Computed values

At the DFT (PBEsol) level, the (10-13) surface of Ti2PbB2 (space group P-6m2) shows a surface energy σ of 1.97 J m⁻².
According to r²SCANh, Ca7Zn8PdO16 (space group Pmn21) has a cell volume per atom of 11.9 Å³/atom.